{"formula": "GaI5Sn2", "sg": "I4/mcm, No. 140", "xc": "hybrid DFT (HSE06)", "theoretical minimum direct energy gap [eV]": 1.89}
{"formula": "NaY2AgS4", "sg": "P2/m", "xc": "hybrid DFT (HSE06)", "theoretical minimum direct energy gap [eV]": 3.26}
{"formula": "ZnGa2P4", "sg": "C2221", "xc": "hybrid DFT (HSE06)", "theoretical minimum direct energy gap [eV]": 1.98}
{"formula": "AgAlCd2Se4", "sg": "I-42m, No. 121", "xc": "hybrid DFT (HSE06)", "theoretical minimum direct energy gap [eV]": 1.85}